Simulation summary

crystal  space group  case  functional  remark  result
gamma-Na2UF6  -  -  r2SCAN-L  -  largest spin moment on one atom 1.994 μB
CeMnFeGe2  I-4m2  -  DFT-PBEsol  -  largest spin moment on one atom 2.361 μB
cubic CoCuAl4O8  F-43m  -  DFT-HSE06  -  largest spin moment on one atom 2.687 μB
MgMnIn4Se8  R3m  -  HSE12s  not the ground state  largest spin moment on one atom 4.597 μB
CrO  P42/mmc  -  PBEsol+SOC  -  largest spin moment on one atom 3.017 μB; largest orbital moment on one atom, in size 0.014 μB
trigonal NaCoRhF6  P312  -  DFT-PBEsol  -  largest spin moment on one atom 2.612 μB; median energy of the optical transitions 6.891 eV
cubic Sr3MnO  Pm-3m  -  DFT-PBEsol  -  largest spin moment on one atom 4.037 μB; Poisson's ratio (Hill average) 0.235; longitudinal speed of sound in a polycrystal 4.133 km/s; transverse speed of sound in a polycrystal 2.431 km/s; elastic Debye temperature 266.9 K
monoclinic MnPtSe4  C2/m  -  DFT-HSE06  -  largest spin moment on one atom 3.817 μB
Ba3Mn2O3S4  P63  on the lattice of Ba3V2O3S4  HSEsol  -  largest spin moment on one atom 4.055 μB
triclinic FeVP2O8F2  P-1  -  WC  -  largest spin moment on one atom 4.028 μB
monoclinic Sr2CoN2O8  C2/m  at 8 GPa  HLE16  -  largest spin moment on one atom 2.521 μB
monoclinic SnReS4  C2/m  -  HISS  -  largest spin moment on one atom 2.147 μB
tetragonal Ba2FeTaO6  P4/mmm  -  DFT-HSE06  not the ground state  largest spin moment on one atom 4.238 μB
Ce2MoO6  I-42m  -  DFT-HSE06  -  largest spin moment on one atom 0.949 μB
tetragonal MgFeSn  P4/nmm  spins up-down-up-down  WC  -  largest spin moment on one atom 2.189 μB; energy relative to the parallel start 87.32 meV per Fe atom
triclinic Fe9O10  P-1  -  MS0  not the ground state  largest spin moment on one atom 3.889 μB